Calculated properties

1. HfO2/SiO2/(001) Si heterostructure, O atom (bonded to 1 Si at 1.56 Å and 1 Hf at 2.00 Å with an angle of 126°; 4.0 Å from the defect's centre; 0.1 Å into the amorphous HfO2 from the SiO2/HfO2 interface nearest the channel's upper face) at an O vacancy (charge 0; 3.5 Å into the amorphous HfO2 from the SiO2/HfO2 interface nearest the channel's upper face) in a stack: hybrid DFT (HSE06) (remark: one small model of the interface) intrinsic-atomic-orbital (IAO) charge of O (ground state) -0.86 e
2. zinc blende AlN with P on 4.17% of the anion sites, stress-free, Al48P2N46 cell: DFT-PBEsol (remark: not checked against measurements) energy relative to the wurtzite phase 50.3 meV per formula unit
3. hexagonal GaN, nearest-neighbor Sn_Ga–F_i pair, charge +1, C1 symmetry, local vibrational mode: the highest of 3, mostly of atoms other than the defect's F: DFT (r2SCAN) (remark: may lie within the host's longitudinal optical band) share of the mode's kinetic energy (on a nearby N, the highest in share of 3 such) 0.30, share of the mode's kinetic energy (on an N 2.17 Å from the defect's F) 0.23, share of the mode's kinetic energy (on a nearby N, the 2nd highest in share of 3 such) 0.12, share of the mode's kinetic energy (on a nearby N, the 3rd highest in share of 3 such) 0.07, share of the mode's kinetic energy (on the defect's F) 0.07
4. W substituting for Cu at the (112)[1-10] symmetric tilt grain boundary in θ-CuAl2, one solute atom per 0.83 nm²: DFT-PBEsol (remark: not checked against measurements; the fracture surfaces are metastable) Rice-Wang change in the work of separation per solute atom (negative if embrittling) (solute at its most stable site on either fracture surface) 0.01 eV
5. pristine RuO2(110), ordered monolayer of the alcohol C12H26O (R-OH → RO* + H*, R = dodecyl, H* on a surface anion), 5.1 × 10¹⁴ molecules/cm², 2 per cell: rev-vdW-DF2 (remark: this kind of calculation missed its lab check; r2SCAN+rVV10's magnetism here may be an artefact; protons moved, so the layer isn't quite the equation's product; without spin, though the layer may be magnetic) monolayer thickness (from the uncoated surface's top atom to the molecules', not counting H) 15.4 Å
6. gaseous SbCl3(thf), name: trichloro(tetrahydrofuran)antimony: ωB97X-D3(BJ) largest Cl-Sb-O angle 174 degrees
7. gaseous WF6(SMe2), name: (dimethyl sulfide)hexafluorotungsten: G0W0@ωB97X-D3(BJ)//ωB97X-D3(BJ) (remark: not checked against measurements) binding energy of occupied level 19 (counted from the highest, with levels of like energy grouped) 21.0 eV, binding energy of occupied level 20 (counted from the highest, with levels of like energy grouped) 24.0 eV, binding energy of occupied level 21 (counted from the highest, with levels of like energy grouped) 26.5 eV, binding energy of occupied level 22 (counted from the highest, with levels of like energy grouped) 36.1 eV, binding energy of occupied level 23 (counted from the highest, with levels of like energy grouped) 37.0 eV
8. polar orthorhombic (Pca21) Hf0.5Zr0.5O2 with Ba on 6.25% of the cation sites and Ta on 12.5% of the cation sites, 0 GPa, one Hf13Zr13Ta4Ba2O64 quasirandom supercell, lowest of the unconstrained ferroelectric switching paths found, 32 formula units: HSE06 on r2SCAN+rVV10 geometries (remark: the saddle is unconfirmed) computed band gap (at the transition state) 5.2 eV
9. Al2O3 film on (0001)-oriented 4H-SiC, O atom (bonded to 1 H at 0.96 Å and 2 Al at 1.82 to 1.98 Å; bonded to the added H; 3.2 Å into the amorphous Al2O3 from the interface at the Si face (0001) of 4H-SiC) at interstitial H (charge +1; 4.0 Å into the amorphous Al2O3 from the interface at the Si face (0001) of 4H-SiC) in a stack: r2SCAN ΔSCF on HSE06 geometries (remark: atoms' shifts narrowly missed their lab check; one small model of the interface) core-level O 1s binding-energy shift (relative to the mean line inside the amorphous Al2O3 without the defect) 2.21 eV
10. gas-phase dissociative electron attachment e⁻ + Si(OMe)3(acac) → Si(OMe)3⁻ + acac, acac: acetylacetonato: PBE0-D3(BJ)//ωB97X-D3(BJ) (remark: not checked against measurements) thermochemical threshold energy at 0 K 2.91 eV
11. α-Al2O3(0001) slab with O exchanged for 2 F at a density of 0.7 per nm², starting from the clean surface, recoil ejection of AlF from the surface, kick away from the surface along its normal, on AlF as a whole, 2 Al-O and 1 Al-F anchoring bonds, Al 1.63 Å below the topmost atom, 1.37 nm² cell, 0 K: DFT (r2SCAN) mean Bader charge of the O bonded to it (before the kick) -1.64 e
12. Hf(NH3)Br adsorbate on the Hf/N-terminated HfN(100) facet: optB88-vdW//rev-vdW-DF2 (remark: the same calculation in rev-vdW-DF2 missed its lab check) formation energy (against Hf(s), HBr(g), NH3(g) and H2(g)) -2.21 eV
13. monoclinic HfO2 [P2_1/c], nearest-neighbor Mg_Hf–Vac_O pair, on O bonded to 3 Hf at 2.08 Å on average, magnetization 0 μB per cell at charge +2 and 1 μB per cell at charge +1: hybrid DFT (HSE06) (remark: one charge is never the lowest (negative U); from an extrapolated curve; such values missed their lab check) relaxation energy (charge +2, from the geometry of charge +1) 2.92 eV
14. 4H-CSi, nearest-neighbor Mg_Si–Mg_Si pair, Si(k) and Si(k) sites, total magnetization 2 μ_B (q = -2) and 1 μ_B (q = -3): HISS (remark: the spin is unsure; the pair isn't bound at some charges; such values missed their lab check) relaxation energy (charge -2, from the geometry of charge -3) 0.43 eV, Huang Rhys factor (charge -2, from the geometry of charge -3) 6.0, effective phonon energy (charge -2, along the -2/-3 configuration coordinate) 65 meV, relaxation energy (charge -3, from the geometry of charge -2) 0.50 eV, Huang Rhys factor (charge -3, from the geometry of charge -2) 6.5, effective phonon energy (charge -3, along the -2/-3 configuration coordinate) 71 meV
15. amorphous oxide of In and Zn in the atomic ratio 5:1, O atom (bonded to 2 In and 1 Zn; 2.58 Å from the defect) at an O vacancy holding two H (charge 0; as two H on metals; the missing O was bonded to 3 In; nearest metals In at 2.0 Å, In at 2.1 Å, In at 2.2 Å, In at 3.3 Å and Zn at 3.3 Å): DFT (r2SCAN) (remark: not checked against measurements; a learned potential made the glass; with the core hole its sign may differ) initial-state O 1s binding-energy shift (relative to its element's mean in the defect-free film) -0.52 eV, initial-state O 1s binding-energy shift (relative to the same atom without the defect) 0.31 eV
16. V_O+OH defect near the interface of a Si4O5N2 layer on Si(001), in the amorphous Si4O5N2, 0.3 Å away from interface 1: hybrid DFT (HSE06) (remark: one site in one model; a lower structure may be missing; a nearby site is lower; a lower state of another sort isn't counted; its depth differs with its charge; this method missed its lab check) transition level above valence band of Si (+1/0) 0.20 eV